Calculated properties

[DFT (PBEsol)] AlInN2 [P4/mmm]: mean atomic volume = 11 Å^3/atom
[PBE+D3(BJ)] Janus SnSSe [P3m1]: mean atomic volume = 24 Å^3/atom